ordered Mg0.5Zn0.5SnO2 (#129), at 4 gigapascals / PBE+D3(BJ) / conduction-band effective mass 0.57 mₑ
ordered GeS0.25Se0.25Te0.5, isolated sheet / DFT-LDA (remark: doubtful) / conduction-band effective mass 0.19 mₑ
BiSbTe3, isolated sheet, both in-plane lattice constants changed by +1.5% / rSCAN / conduction-band effective mass 0.10 mₑ
ordered Ga0.75Al0.25N (#38), -1% uniaxial strain parallel to [010] / r2SCAN meta-GGA / conduction-band effective mass 0.21 mₑ